Calculations on the band of the O-H stretch of OH bonded to Hf and Si (one mode per cell) at the reacting site after the step Hf-O-H* + GaMe3 → Hf-O-GaMe2* + CH4 (earlier: HfCl4 binds at O-H and loses Cl as HCl, then H2O replaces the grafted group's Cl with OH, releasing HCl (three times)) on α-cristobalite SiO2(101) with 4.9 single silanols per nm² (1.6 nm² cell) with rev-vdW-DF2 (remark: such values missed their lab check in r2SCAN+rVV10; the product may have lower forms) yield a harmonic frequency ω of 3527 1/cm.